- ordered MgAl₀.₇₅In₀.₂₅ [R3̄m]: PBEsol compression modulus 52 GPa
- TiHf₂S₆ [C2/m], two-dimensional structure, 2-layer stack: LDA calculated band gap Eg 0.37 eV